Calculated properties

ScCd$_2$SbO$_6$ in Fm$\bar{3}$m by r2SCAN meta-GGA (remark: doubtful: it includes the strain energy of another functional's geometry) -> heat of formation -1.8 eV atom⁻¹
BiGaO$_3$ in I4/mcm by DFT-LDA (remark: doubtful: it includes the strain energy of another functional's geometry) -> heat of formation -1.7 eV atom⁻¹
TiNbSi$_2$ in R$\bar{3}$m by LAK -> heat of formation -0.3 eV atom⁻¹
orthorhombic PdGe by DFT (PBE) -> heat of formation -0.5 eV atom⁻¹
NbSiC$_2$ in P6$_3$mc by rSCAN (remark: doubtful: it includes the strain energy of another functional's geometry) -> heat of formation -0.1 eV atom⁻¹
ordered InSb$_{0.25}$As$_{0.75}$ in P3m1 by DFT (PBEsol) -> heat of formation -0.1 eV atom⁻¹
Pb$_2$ZrSnO$_6$ in I4mm by TPSS (remark: doubtful: it includes the strain energy of another functional's geometry) -> heat of formation -2.1 eV atom⁻¹
MgCdHgSe3 in P3m1 by PBEsol+D3(BJ) -> heat of formation -0.6 eV atom⁻¹
Pb5STe4 in I4/mmm by r2SCAN meta-GGA (remark: doubtful: it includes the strain energy of another functional's geometry) -> heat of formation -0.5 eV atom⁻¹
Pb$_3$GeS$_4$ in P4/mmm by WC (remark: doubtful: it includes the strain energy of another functional's geometry) -> heat of formation -0.4 eV atom⁻¹
NbMoN$_2$I$_2$ in P$\bar{6}$m2 by optB88-vdW (remark: doubtful: it includes the strain energy of another functional's geometry) -> heat of formation 0.1 eV atom⁻¹
ordered Mg$_{0.25}$Zn$_{0.75}$O in Pmn2$_1$ by PBE+D3 (remark: doubtful: it includes the strain energy of another functional's geometry) -> heat of formation -1.8 eV atom⁻¹